U2LaK3Te6 (space group C2/m, No. 12) was studied in r²SCAN+rVV10, where its average atomic basin volume of potassium from Bader analysis equals 22.4 Å^3, its average atomic basin volume of lanthanum from Bader analysis equals 23.8 Å^3, its average atomic basin volume of uranium from Bader analysis equals 24.8 Å^3 and its average atomic basin volume of tellurium from Bader analysis equals 51.4 Å^3.
Cs2BaInBr5 (space group Cmc21) was studied in r²SCAN+rVV10, where its electric field gradient Vzz at Ba equals 4.24 ×10²¹ V/m², its ηQ(Ba) equals 0.66, its absolute value of the nuclear quadrupole coupling constant of barium equals 24.2 MHz, its Ba NQR frequency ν_NQR (highest line) equals 12.9 MHz, its electric field gradient Vzz at In equals -5.79 ×10²¹ V/m² and its ηQ(In) equals 0.04.
Within r²SCAN, InTiPd2 (space group P4/mmm, No. 123) is found to have a bare conduction-electron plasma energy Ep of 4.01 eV, a smallest eigenvalue of the unscreened plasma frequency tensor of 2.85 eV, an energy of the lowest-lying plasmon of 12.55 eV, a solar absorptance αs (opaque) of 45 %, a T_vis of a 10 nm film of 23 % and a hyperbolic bandwidth of 0.00 eV.
Within r²SCAN+rVV10, BiLa3Rb4S8 (space group R-3m, No. 166) is found to have an average atomic basin volume of rubidium from Bader analysis of 28.3 Å^3, an average atomic basin volume of lanthanum from Bader analysis of 21.5 Å^3, an average atomic basin volume of bismuth from Bader analysis of 23.0 Å^3 and an average atomic basin volume of sulfur from Bader analysis of 34.6 Å^3.
VCo2Se4 (space group C2/m, No. 12) was studied in r²SCAN (remark: metallic, and in good metals electrons carry most of the heat), where its K/μ equals 1.79, its compressional wave velocity equals 4.88 km/s, its sound velocity vT (shear mode) equals 2.76 km/s, its mean sound speed equals 3.07 km/s, its Debye temp. equals 352 K and its κL,min equals 0.86 W/(m K).
Within r²SCAN, InZn3CuS5 (space group P1, No. 1) is found to have a valence-band separation Ev1 − Ev2 of 0.01 eV.
Within r²SCAN, Pd3CuGe2 (space group Ibam) is found to have a bare conduction-electron plasma energy Ep of 5.16 eV, a smallest eigenvalue of the unscreened plasma frequency tensor of 4.53 eV, an energy of the lowest-lying plasmon of 16.36 eV, a −ε1/ε2 at 633 nm of 0.37, a solar absorptance αs (opaque) of 38 % and a T_vis of a 10 nm film of 30 %.
Within r²SCAN, Pt5Ba4P5 (space group Cmcm, No. 63) is found to have an enthalpy of formation of -1.06 eV atom⁻¹.
Within r²SCAN+rVV10, Tl4MgU3Te8 (space group R-3m) is found to have a plasma frequency ωp of 1.29 eV, a square root of the mean-square Fermi velocity of 3.37 ×10⁵ m/s, a bulk resistivity × electron mean free path of 101 ×10⁻¹⁶ Ω m², an ωp,min of 0.30 eV, a plasma frequency along the direction where it is highest of 1.57 eV and a resistivity–mean free path product along the best axis of 69.1 ×10⁻¹⁶ Ω m².
Within r²SCAN+U, CoGeIrO6 (space group P-31c, No. 163) is found to have an average atomic basin volume of cobalt from Bader analysis of 9.2 Å^3, an average atomic basin volume of germanium from Bader analysis of 6.1 Å^3, an average atomic basin volume of iridium from Bader analysis of 10.7 Å^3 and an average atomic basin volume of oxygen from Bader analysis of 11.3 Å^3.
Within r²SCAN, NiTmGe2 (space group Cmcm, No. 63) is found to have a plasma frequency ωp of 4.65 eV, a square root of the mean-square Fermi velocity of 6.13 ×10⁵ m/s, a bulk resistivity × electron mean free path of 15.0 ×10⁻¹⁶ Ω m², an ωp,min of 3.55 eV, a plasma frequency along the direction where it is highest of 5.19 eV and a resistivity–mean free path product along the best axis of 12.5 ×10⁻¹⁶ Ω m².
Bi2IrCoHf2 (space group Pm, No. 6) was studied in r²SCAN shifted to the HSE06 gap + spin-orbit coupling, where its computed absorption edge offset above Eg equals 0.00 eV, its lowest photon energy with direct absorption coefficient α_dir ≥ 10 μm⁻¹ equals 1.92 eV, its direct absorption coefficient at 589 nm equals 17 per μm and its ideal solar cell efficiency for a 0.5 μm thick absorber with direct absorption only equals 23.1 %.
CsTlH2F4 (space group I422, No. 97) was studied in r²SCAN, where its 1s-projected electron count per H site in the occupied bands equals 0.3, its normalized first moment of the occupied H 1s projected density of states about the VBM equals -5.88 eV, its 2p-projected electron count per F site in the occupied bands equals 5.7 and its normalized first moment of the occupied F 2p projected density of states about the VBM equals -2.18 eV.
Within r²SCAN, ZrTa5C5 (space group C2/m) (remark: metallic, and in good metals electrons carry most of the heat) is found to have a K/μ of 1.59, a compressional wave velocity of 6.35 km/s, a sound velocity vT (shear mode) of 3.71 km/s, a mean sound speed of 4.11 km/s, a Debye temp. of 532 K and a κL,min of 1.4 W/(m K).
CaSr2SbN (space group P4/mmm, No. 123) was studied in HSE, where its computed Eg equals 0.80 eV.
Zn2AgLa (space group Pnma, No. 62) was studied in r²SCAN, where its 3d-projected electron count per Zn site in the occupied bands equals 9.9 and its occupied Zn 3d band center relative to the Fermi level equals -7.32 eV.